Calculated properties

1. orthorhombic RbK2AgBr4 (#63): r²SCAN+rVV10 mean electron effective mass 0.44 m_e
2. cubic K4PaU3O12 (#229): r²SCAN+U mean Bader basin volume (K) 18.5 Å³, mean Bader basin volume (Pa) 15.6 Å³, mean Bader basin volume (U) 15.4 Å³, mean Bader basin volume (O) 15.6 Å³